DFT results

| Crystal | Space group | Case | Method | Result |
|---|---|---|---|---|
| monoclinic Lu₃H₃I₂ClBr₃ | Cm | - | rVV10 | incompressibility 30 GPa |
| WPtRh | P4/nmm | on the lattice of WPtCu | LDA | electronic density of states near the Fermi level (within about 0.2 eV) 1.187 states/eV per atom |